WMoO4 (I-4m2), at 5 GPa; GGA-PBEsol; lattice constant a 3.931 Å; lattice constant c 8.056 Å; density 9.172 g/cm³; mean distance to the nearest neighbour 1.967 Å; mean distance from the Mo site to its 6 nearest neighbours 2.008 Å
RhO2, sheet, -1% biaxial strain in its plane; GGA-PBEsol; mean distance to the nearest neighbour 1.976 Å; height between the outermost atoms 1.872 Å; shortest distance from O to its first shell of neighbours 1.976 Å; longest distance from O to its first shell of neighbours 1.976 Å
HfFe2SrO6 (R3); r²SCAN; volume 11.8 Å³ per atom
klockmannite CuSe (P63/mmc); SCAN; density of states within about 0.4 eV of the Fermi level 0.321 states/eV per atom